DFT results

Formula & Space group & Case & Functional & Remark & Result \\
\hline
orthorhombic LaYTe$_{3}$ & Pnma & - & r²SCAN & - & density 6.23 g/cm³; energy above competing phases 14 meV/atom; cohesive energy 4.75 eV/atom \\
orthorhombic Sr$_{3}$MgZn$_{3}$ & Imm2 & - & r²SCAN & - & volume 30.8 Å³ per atom \\
rhombohedral MgNi$_{4}$O$_{8}$ & R-3m & temperature: 300 & Boltzmann equation in r2SCAN+U & without scattering by spins & mean lattice thermal conductivity in r2SCAN+U at 300 K 31.4 W/(m K); lattice thermal conductivity in its worst direction at 300 K by the Boltzmann equation in r2SCAN+U 15.13 W/(m K); ratio of the best direction's lattice thermal conductivity to the worst's at 300 K by the Boltzmann equation in r2SCAN+U 2.61 \\
orthorhombic Cs$_{2}$Te(011) surface & Pnma & - & r²SCAN & - & surface energy 0.17 J/m² \\
tetragonal ThMn$_{2}$Ge$_{2}$ & I4/mmm & - & r²SCAN & - & width of the hyperbolic range of photon energy 0.00 eV; chroma C* 4; lightness L* 76.4; redness a* -1; yellowness b* 4; least plasma energy over polarisations 1.98 eV \\
rhombohedral Fe$_{8}$Ir & R-3 & - & r2SCAN, with independent particles & - & film's extinction coefficient k at 248 nm 2.46; film's refractive index n at 248 nm 1.38 \\
Ba3Fe2TeO9 & P63mc & - & r2SCAN+U with the gap of HSE06, with independent particles & - & film's extinction coefficient k at 248 nm 0.76; film's refractive index n at 248 nm 2.46 \\
B3 ZnO & - & - & r2SCAN+rVV10 & - & hydrostatic piezoelectric coefficient 0.0 pC/N; largest piezoelectric shear coefficient 14.2 pC/N; largest coupling of a shear thickness vibration 13.9 % \\